First-principles data

DFT-r2SCAN predicts that a TaN(001)/amorphous Al2O3/TaN(001) MIM structure (interface (2)) (remark: one small model of the interface) has a n_N-Al (areal density of electrode-to-oxide bonds) of 4.8 per nm², a mean interfacial bond length d(N-Al), electrode to oxide of 1.95 Å, a n_Ta-Al (areal density of electrode-to-oxide bonds) of 0.8 per nm², a mean interfacial bond length d(Ta-Al), electrode to oxide of 2.71 Å, a n_Ta-O (areal density of electrode-to-oxide bonds) of 9.6 per nm² and a mean interfacial bond length d(Ta-O), electrode to oxide of 2.21 Å. HSE06-D3(BJ)//r2SCAN+rVV10 gives an inhibitor layer of pinacolborane (bound by HBpin + H* → BC6H12O2* + H2) on amorphous Al2O3 with 7.2 OH per nm² (1.11 nm² cell) (remark: r2SCAN+rVV10 missed its lab check on layers' densities and losses; one patch of a glass that a learned potential made; the slab has a lower form) a saturation coverage θ_sat (filled until no sites remain or further molecules gain over 0.6 eV less than the first) of 2.7 molecules per nm². harmonic transition-state theory on r2SCAN+rVV10//rev-vdW-DF2 predicts that cyclo[C(CHCH)CCHCHCHCH]* + * → cyclo[C(CHCH)CCCHCHCH]* + H* over Mo(321) (remark: the same calculation in rev-vdW-DF2 missed its lab check on barriers) has a log10(k_1/s⁻¹), forward step, T = 200 °C of 12.4, a log10(k_1/s⁻¹), forward step, T = 300 °C of 12.6, a log10(k_1/s⁻¹), forward step, T = 400 °C of 12.7 and a log10 k_b (s⁻¹ per site, unit coverages) at 300 °C of 2.6. ωB97X-D3(BJ) predicts that gaseous LuF⁺ (doublet, cation of: lutetium monofluoride) has a ZPE correction of 0.043 eV and a harmonic vibrational wavenumber of 700 1/cm. PBE0-D3(BJ) on r2SCAN+rVV10 geometries gives the reaction Ti-O + H2O → Ti-OH + H-O of one molecule with one Ti-O bond in SrTiO3 in the amorphous state (at a representative 1.78 Å Ti–O bond, attacked Ti coordinated by 4 O, leaving O by 1 Ti and 3 Sr at 99°, 108° and 133° to the bond) (remark: a learned potential made the glass; the attacked bond doesn't fully break) a theoretical Γ-point band gap of the cell at the transition state of 5.33 eV and a theoretical product-state energy gap of the cell at the Gamma point of 5.13 eV. detailed balance with unit sticking on r2SCAN+rVV10//rev-vdW-DF2 predicts that SiCl3CH3 adsorbed on the Ni(111) surface (remark: the same calculation in rev-vdW-DF2 missed its lab check on binding energies) has a log₁₀ of the desorption rate coefficient in s⁻¹ at 200 °C of 10.0, a log₁₀ of the desorption rate coefficient in s⁻¹ at 300 °C of 10.9 and a log₁₀ of the desorption rate coefficient in s⁻¹ at 400 °C of 11.6. DFT-PBEsol gives the point defect Ti_Co in Co (cobalt) (space group Fm-3m, #225) a local moment of the impurity atom of -0.5 μB and a total magnetization change on defect formation of -4.9 μB. DFT-HSE06 gives an O atom (bonded to 2 Si at 1.65 to 1.67 Å with an angle of 145°; 3.5 Å from the defect's centre; 1.2 Å into the amorphous SiO2 from the Si/SiO2 interface at the channel's lower face) at a Si dangling bond (backed by three Si) (charge +1; 0.8 Å into the Si from the Si/SiO2 interface at the channel's lower face) in a stack of HfO2/nitrided SiO2 on Si(001) (remark: one small model of the interface) an IAO partial charge on O in the ground state of -0.88 e.